Simulation summary

AgGaS$_{4}$Zn$_{2}$ (I$\bar{4}$2m, No. 121) by r2SCAN → shear modulus 28 GPa, elastic modulus 75 GPa
Fe$_{2}$LiNaO$_{12}$Sn$_{4}$ (C2, No. 5) by HSE06 → calculated E$_{g}$^dir 3.49 eV, ρ$_{calc}$ 5.05 g/cc, energy relative to competing phases 137 meV/atom
BFe$_{6}$Ga$_{2}$ (P$\bar{6}$2m, No. 189) by r2SCAN → ρ$_{calc}$ 7.73 g/cc, energy relative to competing phases 21 meV/atom, cohesive energy of the solid 4.57 eV per atom, density of states at the Fermi level 0.64 per eV per atom
Ba3Lu2O7 (I4/mmm) by r2SCAN (remark: the magnetic order is undecided) → maximum local magnetic moment 0.30 μ_B, magnetization 0.12 T, absolute value of the spin polarization at E$_{F}$ 90 %, energy advantage of parallel spin alignment over the best alternative arrangement 3 meV per magnetic atom